Simulation summary

At the r2SCAN level, the 10 non-hydroxyl O atoms (those within 4 Å of the defect) at interstitial H (charge -1; as a hydroxyl; nearest metals Ga at 2.4 Å, In at 2.6 Å, In at 2.8 Å, Ga at 2.8 Å and In at 2.8 Å) in low-density amorphous InGaZnO4 (5.53 g/cm³) (remark: not checked against measurements; a learned potential made the glass; the structure isn't a minimum in HSE06; metals trap two of the electrons, and in HSE06 such forms are almost never as stable as charge +1; includes a lasting rearrangement of the glass; without the cell's charged background, about 0.2 eV higher per unit of positive charge) shows a mean initial-state ΔEB(O 1s) relative to the same atoms with no defect of -0.14 eV.
At the r2SCAN level, the 13 O atoms (those within 4 Å of the defect) at an O vacancy holding one H (charge -1; as H on metal; the missing O was bonded to 2 In and 2 Zn; nearest metals Zn at 2.0 Å, In at 2.3 Å, In at 2.4 Å, Ga at 2.5 Å and Zn at 2.6 Å) in amorphous InGaZnO_x (In/Ga/Zn molar ratio 3/1/1) (remark: not checked against measurements; a learned potential made the glass; it may ionize in a larger cell; metals trap two of the electrons, and in HSE06 such forms are almost never as stable as charge +1; without the cell's charged background, about 0.2 eV higher per unit of positive charge) shows a mean initial-state ΔEB(O 1s) relative to the same atoms with no defect of 0.01 eV.